Computed values

* orthorhombic PdK2As2 in No. 63: DFT-PBE formation energy -0.52 eV per atom
* rhombohedral lithium bismuthate in No. 155: SevenNet-l3i5 (machine-learned potential) formation energy -1.20 eV per atom
* monoclinic AlIn2As3 in No. 9: DFT-PBEsol formation energy -0.27 eV per atom
* trigonal hafnium monocarbide in No. 156: r2SCAN+rVV10 (remark: doubtful: it includes the strain energy of another functional's geometry) formation energy 0.29 eV per atom [observed: HfC (cubic face-centered, Fm-3m): formation enthalpy = -55 kcal/mol]
* orthorhombic TiZr2Pb3O9 in No. 38: DFT-PBEsol formation energy -2.47 eV per atom
* trigonal MoTaS2Se2 in No. 156: DFT (LDA) formation energy -0.97 eV per atom
* monoclinic MoTaSe4 in No. 6: rev-vdW-DF2 formation energy -0.74 eV per atom
* In3GaTe4 in P3m1: PBE+D3(BJ) formation energy -0.27 eV per atom
* trigonal AlSrGeH in No. 156: DFT-PBEsol formation energy -0.55 eV per atom
* Cs4Au6S5 in P31m: DFT-PBE (remark: doubtful: it includes the strain energy of another functional's geometry) formation energy -0.69 eV per atom
* rhombohedral ordered GdGa0.5Al0.5O3 in No. 148: DFT-PBE formation energy -2.91 eV per atom
* rhombohedral Ga4BAs5 in No. 160: DFT-PBE formation energy -0.15 eV per atom